Calculated properties

4H-SiC (P63mc), Be on Si's site next to interstitial O, 4H polytype, charge -2, Cs symmetry
functional: PBEsol at r2SCAN's lattice
bond length O-C (at the defect): 1.417 Å
bond length Be-O (at the defect): 1.538 Å

amorphous InGaZnO₄ quenched at 3 K/ps, O atom (bonded to 2 In and 1 Ga; 3.03 Å from the defect) at interstitial H (charge +1; as a hydroxyl; nearest metals In at 2.5 Å, In at 2.7 Å, In at 2.7 Å, Zn at 2.7 Å and Ga at 2.7 Å)
functional: r2SCAN
remark: such values missed their lab check; a learned potential made the glass
quadrupole coupling C_Q of ¹⁷O: 5.71 MHz
field-gradient asymmetry η: 0.51